DFT results

r2SCAN predicts that an O atom (bonded to 1 In, 1 Ga and 2 Zn; 2.99 Å from the defect) at interstitial H (charge -1; as H on metal; nearest metals Ga at 1.6 Å, Zn at 2.7 Å, Ga at 3.1 Å, Ga at 3.2 Å and Zn at 3.3 Å) in amorphous In-Ga-Zn oxide (In:Ga:Zn = 1:4:1) (remark: not checked against measurements; a learned potential made the glass; usually not the lowest form at this charge; without the cell's charged background, about 0.2 eV higher per unit of positive charge; with the core hole its sign may differ) has an initial-state O 1s binding-energy shift (relative to its element's mean in the defect-free film) of 0.02 eV and an initial-state O 1s binding-energy shift (relative to the same atom without the defect) of 0.04 eV.
r2SCAN predicts that an O atom (bonded to 1 Ga and 2 Zn; 3.48 Å from the defect) at an O vacancy (charge +2; the missing O was bonded to 2 Ga and 1 Zn; nearest metals Ga at 2.0 Å, Ga at 2.1 Å, Zn at 2.1 Å, Ga at 2.2 Å and Ga at 3.2 Å) in amorphous Ga-Zn oxide (Ga:Zn = 1:1) (remark: not checked against measurements; a learned potential made the glass; includes a lasting rearrangement of the glass; without the cell's charged background, about 0.2 eV higher per unit of positive charge; with the core hole its sign may differ) has an initial-state O 1s binding-energy shift (relative to its element's mean in the defect-free film) of -0.62 eV and an initial-state O 1s binding-energy shift (relative to the same atom without the defect) of -0.13 eV.
r2SCAN predicts that an O atom (bonded to 3 Ga; 2.97 Å from the defect) at an O vacancy holding one H (charge -1; as H on metal; the missing O was bonded to 3 Ga; nearest metals Ga at 1.6 Å, Ga at 1.8 Å, Ga at 2.5 Å, Ga at 3.4 Å and Ga at 3.6 Å) in amorphous In-Ga oxide (In:Ga = 1:5) (remark: not checked against measurements; a learned potential made the glass; metals trap two of the electrons, and in HSE06 such forms are almost never as stable as charge +1; without the cell's charged background, about 0.2 eV higher per unit of positive charge; with the core hole its sign may differ) has an initial-state O 1s binding-energy shift (relative to its element's mean in the defect-free film) of -0.17 eV and an initial-state O 1s binding-energy shift (relative to the same atom without the defect) of -0.26 eV.
r2SCAN gives an O atom (bonded to 1 In, 1 Ga and 1 Zn; 2.33 Å from the defect) at interstitial H (charge +1; as a hydroxyl; nearest metals Zn at 2.3 Å, In at 2.4 Å, In at 2.6 Å, In at 2.7 Å and In at 3.5 Å) in amorphous InGaZnO_x (In/Ga/Zn molar ratio 3/2/1) (remark: not checked against measurements; a learned potential made the glass; without the cell's charged background, about 0.2 eV higher per unit of positive charge; with the core hole its sign may differ) an initial-state O 1s binding-energy shift (relative to its element's mean in the defect-free film) of 0.28 eV and an initial-state O 1s binding-energy shift (relative to the same atom without the defect) of 0.29 eV.